1. Si4CSn3 (space group Pmm2): r2SCAN volume 22.0 Å³/atom
2. AlZn2LiO4 (space group I-42m), Pb_Al defect, 1 in 5: PBE0 calculated gap between filled and empty levels 1.640 eV, net spin moment of the cell 1 μB, largest spin moment on one atom 0.172 μB
3. VMo3Se8 (space group P-6m2), Ga_Mo defect (site 2 of 2), 1 in 9: r²SCAN+rVV10 substitution energy 3.93 eV
4. YLaAsSb (space group R3m), La_Y× defect, 28-atom cell: r2SCAN mean outward shift of the defect site's first shell of neighbours 0.072 Å, largest shift of a host atom 0.077 Å
5. Li2HgBr4 (space group P-42m), Sb substituting for Hg, 1 in 4: r2SCAN lattice constant a 5.851 Å, lattice constant c 6.125 Å, mean distance from the doped site to its 4 nearest neighbours 2.858 Å, change in volume per atom 2.712 %
6. AgSc3Mg2 (space group P4/mmm), V_Mg× defect, 24-atom cell, from the pure elements: HSE06 (remark: doubtful: it includes the strain energy of another functional's geometry) formation energy 1.84 eV
7. Ga4Ag4Se7S (space group P1): PBEsol+D3 electron effective mass 0.06 m_e
8. MoLiS2 (space group P-1), S_Li× defect (site 2 of 2), 32-atom cell, from the pure elements: AM05 (remark: doubtful: it includes the strain energy of another functional's geometry) formation energy 3.17 eV